First-principles data

RPBE run on Mo in hcp Ru at the symmetric tilt grain boundary with boundary plane (112̄4) and rotation axis [11̄00], 1 solute atom per 0.65 nm² (remark: only its sign in r2SCAN was checked against measurements) finished: Rice-Wang change in the work of separation per solute atom (negative if embrittling) (solute at its most stable site on either fracture surface) = -0.10 eV
PBEsol run on Cl substituting for Si at the coincidence interface of B20 CoSi(001) with Ta-terminated WC-type TaN(0001), one solute per 1.54 nm² of interface, lattice-matched at 8:21 surface cells with a 0° twist, mismatch strain of -0.5% and -1.5% taken up by TaN (remark: the same calculation in r2SCAN missed its lab check; an idealized interface, with no sites tried inside the TaN; the interface was relaxed in a higher electronic state; the conductor would break within itself first) finished: Rice-Wang change in the work of separation per solute atom (negative if embrittling) (solute on the CoSi fracture surface) = -2.40 eV
PBEsol run on tungsten at the coincidence-lattice interface between the (110) face of Mo and the (001) face of TiN, one solute per 0.84 nm² of interface, lattice-matched at 12:10 surface cells with a 26.2° twist, mismatch strain of -1.9% and -4.1% taken up by TiN (remark: the same calculation in r2SCAN missed its lab check; an idealized interface, with no sites tried inside the TiN; the fracture surfaces are metastable) finished: Rice-Wang change in the work of separation per solute atom (negative if embrittling) (solute on the Mo fracture surface) = -0.01 eV
RPBE run on interfacial Pd in the Cu(111)/N-TiN(111) coincidence interface (N-terminated TiN), one solute per 0.66 nm² of interface, lattice-matched at 4:3 surface cells with a 30° twist, mismatch strain of -2.4% and -2.4% taken up by TiN (remark: the same calculation in r2SCAN missed its lab check; an idealized interface, with no sites tried inside the TiN) finished: Rice-Wang change in the work of separation per solute atom (negative if embrittling) (solute on the TiN fracture surface) = 1.44 eV
r2SCAN run on sigma-5 (310)[001] symmetric tilt grain boundary in fcc Cu with Si impurity, 1 solute atom per 0.81 nm² (remark: only its sign was checked against measurements) finished: Rice-Wang change in the work of separation per solute atom (negative if embrittling) (solute at its most stable site on either fracture surface) = -0.12 eV, change in the work of separation per area (solute at its most stable site on either fracture surface) = -0.02 J/m²
RPBE run on P substituting for Cu at the Σ5 (310)[001] symmetric tilt grain boundary in θ-CuAl₂, 1 solute atom per 0.91 nm² (remark: not checked against measurements) finished: Rice-Wang change in the work of separation per solute atom (negative if embrittling) (solute at its most stable site on either fracture surface) = -0.73 eV
PBEsol run on Co segregant at the N-terminated Cu(111)/WC-type TaN(0001) coincidence interface, one solute per 0.66 nm² of interface, lattice-matched at 4:3 surface cells with a 30° twist, mismatch strain of -0.6% and -0.6% taken up by TaN (remark: the same calculation in r2SCAN missed its lab check; an idealized interface, with no sites tried inside the TaN; the fracture surfaces are metastable) finished: Rice-Wang change in the work of separation per solute atom (negative if embrittling) (solute on the TaN fracture surface) = -0.25 eV
RPBE run on aluminum substituted for silicon at the (114)[11̄0] symmetrical tilt grain boundary in C11b-structured WSi₂, 1 solute atom per 0.82 nm² (remark: not checked against measurements) finished: Rice-Wang change in the work of separation per solute atom (negative if embrittling) (solute at its most stable site on either fracture surface) = 0.15 eV
r2SCAN run on S at the Σ5 (001) twist grain boundary in fcc Rh, one solute atom per 0.72 nm² (remark: only its sign was checked against measurements) finished: Rice-Wang change in the work of separation per solute atom (negative if embrittling) (solute left where the cleavage finds it) = -2.09 eV, change in the work of separation per area (solute left where the cleavage finds it) = -0.46 J/m²
PBEsol run on aluminum substituted for silicon at the coincidence interface between silicon-terminated CoSi₂(111) and beta-Si₃N₄(0001), one solute per 0.49 nm² of interface, lattice-matched at 4:1 surface cells with a 0° twist, mismatch strain of -1.2% and -1.2% taken up by Si₃N₄ (remark: the same calculation in r2SCAN missed its lab check; an idealized interface, with no sites tried inside the Si3N4; the fracture surfaces are metastable; includes a transfer of charge that parted faces wouldn't have) finished: Rice-Wang change in the work of separation per solute atom (negative if embrittling) (solute on the Si3N4 fracture surface) = 1.58 eV
PBEsol run on F solute atom in the Σ9 (221)/[11̄0] symmetric tilt GB of face-centred cubic Ir, 1 solute atom per 0.89 nm² (remark: only its sign in r2SCAN was checked against measurements) finished: Rice-Wang change in the work of separation per solute atom (negative if embrittling) (solute left where the cleavage finds it) = -1.97 eV
r2SCAN run on S on the Si site at the (011) twin boundary in MnP-type NiSi, 1 solute atom per 0.66 nm² (remark: not checked against measurements) finished: Rice-Wang change in the work of separation per solute atom (negative if embrittling) (solute at its most stable site on either fracture surface) = -1.78 eV, change in the work of separation per area (solute at its most stable site on either fracture surface) = -0.43 J/m², free-surface segregation energy from a substitutional site in bulk NiSi (negative if bound) (solute at its most stable site on either fracture surface) = -2.01 eV
RPBE+D4 run on interstitial O at the coincidence interface of B20 CoSi(001) with two sheets of graphene, a single solute atom per 0.77 nm², 4:15 in-plane cell ratio, misoriented by 15°, graphene strained 0.8%/-3% (remark: the same calculation in r2SCAN missed its lab check; an idealized interface, with no sites tried inside the graphene; the interface was relaxed in a higher electronic state; the host has moments that may be an artifact) finished: Rice-Wang change in the work of separation per solute atom (negative if embrittling) (solute on the graphene fracture surface) = 3.57 eV
PBEsol run on Mg at the coincidence interface of Rh(111) with Ti-terminated TiN(111), one solute atom per 1.00 nm², matched at 16:13 surface cells, rotated by 13.9°, TiN strained by -0.4% and -0.4% (remark: the same calculation in r2SCAN missed its lab check; an idealized interface, with no sites tried inside the TiN; the conductor would break within itself first) finished: Rice-Wang change in the work of separation per solute atom (negative if embrittling) (solute on the Rh fracture surface) = -0.74 eV
PBEsol run on O interstitial solute at the Sigma 3 (111) symmetric tilt grain boundary with [11̄0] tilt axis in CsCl-type IrAl, 1 solute atom per 0.62 nm² (remark: not checked against measurements; the fracture surfaces are metastable) finished: Rice-Wang change in the work of separation per solute atom (negative if embrittling) (solute at its most stable site on either fracture surface) = -1.00 eV
rev-vdW-DF2 run on C impurity at the coincidence-matched Rh(111)/bilayer-graphene heterointerface, a single solute atom per 0.81 nm², 13:16 in-plane cell ratio, misoriented by 13.9°, graphene strained -1.6%/-1.6% (remark: the same calculation in r2SCAN missed its lab check; an idealized interface, with no sites tried inside the graphene) finished: Rice-Wang change in the work of separation per solute atom (negative if embrittling) (solute on the graphene fracture surface) = 5.69 eV
PBEsol run on interfacial O in the Ir(111)/Ti-TiN(111) coincidence interface (Ti-terminated TiN), one solute per 1.02 nm² of interface, lattice-matched at 16:13 surface cells with a 13.9° twist, mismatch strain of 0.8% and 0.8% taken up by TiN (remark: the same calculation in r2SCAN missed its lab check; an idealized interface, with no sites tried inside the TiN; the conductor would break within itself first) finished: Rice-Wang change in the work of separation per solute atom (negative if embrittling) (solute on the TiN fracture surface) = -4.28 eV
RPBE run on O at the coincidence interface of Ru(0001) with Ta-terminated WC-type TaN(0001), one solute atom per 1.01 nm², matched at 16:13 surface cells, rotated by 13.9°, TaN strained by 2.2% and 2.2% (remark: the same calculation in r2SCAN missed its lab check; an idealized interface, with no sites tried inside the TaN; the conductor would break within itself first) finished: Rice-Wang change in the work of separation per solute atom (negative if embrittling) (solute on the TaN fracture surface) = -3.16 eV
r2SCAN run on substitutional Mg at the Ru site of the Σ5 (310)[001] symmetric tilt grain boundary in CsCl-type RuAl, 1 solute atom per 0.84 nm² (remark: not checked against measurements) finished: Rice-Wang change in the work of separation per solute atom (negative if embrittling) (solute at its most stable site on either fracture surface) = -1.34 eV, change in the work of separation per area (solute at its most stable site on either fracture surface) = -0.25 J/m², free-surface segregation energy from a substitutional site in bulk RuAl (negative if bound) (solute at its most stable site on either fracture surface) = -2.41 eV
r2SCAN run on F at a Σ = 7 (321)[1̄11] symmetric tilt boundary in BCC Mo, 1 solute atom per 0.93 nm² (remark: only its sign was checked against measurements) finished: Rice-Wang change in the work of separation per solute atom (negative if embrittling) (solute left where the cleavage finds it) = -3.26 eV, change in the work of separation per area (solute left where the cleavage finds it) = -0.56 J/m²
RPBE run on H-segregated Mo(110)/Ru(0001) coincidence interface, 1 solute per 1.05 nm², 15:16 surface unit cell match, twist angle 24.7°, Ru strain 3% and 0.9% (remark: the same calculation in r2SCAN missed its lab check; an idealized interface, with no sites tried inside the Ru) finished: Rice-Wang change in the work of separation per solute atom (negative if embrittling) (solute on the Ru fracture surface) = -0.73 eV
RPBE run on Mn_Rh at the Σ3 (111)[11̄0] STGB in CsCl-type RhAl, 1 solute atom per 0.61 nm² (remark: not checked against measurements; the fracture surfaces are metastable) finished: Rice-Wang change in the work of separation per solute atom (negative if embrittling) (solute at its most stable site on either fracture surface) = -0.89 eV
RPBE run on S substituting for Al at the coincidence interface of NiAl(110) with bcc Ta(110), 1 solute per 0.70 nm², 2:3 surface unit cell match, twist angle 0°, Ta strain 0.1% and 0.1% (remark: the same calculation in r2SCAN missed its lab check; an idealized interface, with no sites tried inside the Ta; the conductor would break within itself first) finished: Rice-Wang change in the work of separation per solute atom (negative if embrittling) (solute on the NiAl fracture surface) = -0.60 eV
r2SCAN run on Co segregated at the Σ5 (210)[001] symmetric tilt grain boundary in bcc Nb, 1 solute atom per 0.98 nm² (remark: only its sign was checked against measurements; the two sides sheared, so it depends on the coverage) finished: Rice-Wang change in the work of separation per solute atom (negative if embrittling) (solute left where the cleavage finds it) = 0.63 eV, change in the work of separation per area (solute left where the cleavage finds it) = 0.10 J/m²
RPBE run on Ti at the coincidence interface of Ru(0001) with N-terminated TiN(111), one solute atom per 1.01 nm², matched at 16:13 surface cells, rotated by 13.9°, TiN strained by 0.3% and 0.3% (remark: the same calculation in r2SCAN missed its lab check; an idealized interface, with no sites tried inside the TiN) finished: Rice-Wang change in the work of separation per solute atom (negative if embrittling) (solute on the Ru fracture surface) = 1.59 eV
RPBE run on interstitial H segregated to the NiAl(110)/WC-structured TaN(0001) interface with Ta termination of the TaN, one solute per 1.51 nm² of interface, lattice-matched at 13:20 surface cells with a 16.1° twist, mismatch strain of 1.5% and -0.6% taken up by TaN (remark: the same calculation in r2SCAN missed its lab check; an idealized interface, with no sites tried inside the TaN; the conductor would break within itself first) finished: Rice-Wang change in the work of separation per solute atom (negative if embrittling) (solute on the TaN fracture surface) = -1.23 eV
RPBE run on S substituting for Si at the coincidence interface of C54 TiSi2(001) with Ti-terminated TiN(111), one solute atom per 1.38 nm², matched at 7:19 surface cells, rotated by 4.2°, TiN strained by -3.1% and -3.6%, with a the shortest axis and c the longest (remark: the same calculation in r2SCAN missed its lab check; an idealized interface, with no sites tried inside the TiN; the host has moments that may be an artifact; the interface was relaxed in a higher electronic state; the conductor would break within itself first) finished: Rice-Wang change in the work of separation per solute atom (negative if embrittling) (solute on the TiN fracture surface) = -1.66 eV
r2SCAN run on C at the coincidence interface of Cu(111) with Ru(0001), one solute atom per 0.72 nm², matched at 13:12 surface cells, rotated by 16.1°, Ru strained by -2.7% and -2.7% (remark: this method missed its lab check; an idealized interface, with no sites tried inside the Ru; the conductor would break within itself first) finished: Rice-Wang change in the work of separation per solute atom (negative if embrittling) (solute on the Ru fracture surface) = -0.34 eV, change in the work of separation per area (solute on the Ru fracture surface) = -0.08 J/m²
r2SCAN run on substitutional Ta on Si sites at the (011) twin boundary of C54-TiSi₂, area per solute 1.13 nm², axis convention a < b < c (remark: not checked against measurements; the fracture surfaces are metastable) finished: Rice-Wang change in the work of separation per solute atom (negative if embrittling) (solute at its most stable site on either fracture surface) = -0.67 eV, change in the work of separation per area (solute at its most stable site on either fracture surface) = -0.09 J/m², free-surface segregation energy from a substitutional site in bulk TiSi2 (negative if bound) (solute at its most stable site on either fracture surface) = -0.77 eV
RPBE run on Al-site Si at the commensurate Al₃Sc(111)/TaN(0001) heterointerface, with TaN in the WC structure type and N-terminated, one solute per 0.87 nm² of interface, lattice-matched at 1:4 surface cells with a 0° twist, mismatch strain of -1.6% and -1.6% taken up by TaN (remark: the same calculation in r2SCAN missed its lab check; an idealized interface, with no sites tried inside the TaN; the conductor would break within itself first; the fracture surfaces are metastable) finished: Rice-Wang change in the work of separation per solute atom (negative if embrittling) (solute on the Al3Sc fracture surface) = -0.40 eV
RPBE run on substitutional Mo at the Al site of the Σ5 (310)[001] symmetric tilt grain boundary in CsCl-type NiAl, 1 solute atom per 0.78 nm² (remark: not checked against measurements) finished: Rice-Wang change in the work of separation per solute atom (negative if embrittling) (solute at its most stable site on either fracture surface) = 0.15 eV
PBEsol run on Ru at the Cu(111)‖3C-SiC(111) coincidence interface, SiC being Si-terminated, one solute per 0.72 nm² of interface, lattice-matched at 13:9 surface cells with a 13.9° twist, mismatch strain of -1.4% and -1.4% taken up by SiC (remark: the same calculation in r2SCAN missed its lab check; an idealized interface, with no sites tried inside the SiC; the conductor would break within itself first; includes a transfer of charge that parted faces wouldn't have) finished: Rice-Wang change in the work of separation per solute atom (negative if embrittling) (solute on the SiC fracture surface) = 0.06 eV